DFT results

| formula | space group | method | mixing energy relative to Ag2HgGeSe3Te and Cu2HgGeSe3Te in the Cm structure [meV per atom] |
|---|---|---|---|
| HgAgCuGeSe3Te | P1 | HISS | 2.965 |